Simulation summary

Q: What does r2SCAN+U give for Pu₃CuRb₂O₁₂ (space group P1̄)?
A: The magnetic moment at the Cu site is 0.58 μ_B.

Q: What does DFT-HSE06 give for cubic perovskite PaBaO₃?
A: The largest absolute integrated magnetization in any Pa atomic sphere is 0.74 μ_B.